First-principles data

Sc₄SiSe₃ (space group #139), (1 0 0)-oriented surface, 5.4 Å film by DFT-HSE06 (remark: doubtful: it includes the strain energy of another functional's geometry) -> surface formation energy 0.58 J/m2
LaCo4B4 (space group P42/n), (001) surface, 7.5 Å film by MACE-MPA-0 (machine-learned potential) -> surface formation energy 2.29 J/m2